crystal & space group & theory & cell volume per atom [A^3/atom] \\
\hline
diholmium triselenide & Fddd, #70 & r2SCAN+rVV10 & 28 \\
La$_6$CO$_2$N$_3$ & C2/m, #12 & r2SCAN & 19 \\
CaSnB & P$\bar{6}$m2, #187 & r2SCAN & 20 \\
BaCa & Pmma, #51 & r2SCAN & 54 \\